## monoclinic Sr<sub>2</sub>SnI<sub>6</sub> (strontium tin iodide) in C2/m, no. 12, ε<sub>biax</sub> = +3% in the (001) plane, all other strains zero
r2SCAN50 results
calculated energy gap: 5.1 eV

## tetragonal La<sub>2</sub>Pd<sub>2</sub>O<sub>5</sub> (lanthanum palladium oxide) in P4<sub>2</sub>/m, no. 84, under +1.5% shear between [001] and [110]
r2SCAN meta-GGA results
E<sub>strain</sub>: 0.482 meV per atom
shear stress τ: 0.732 GPa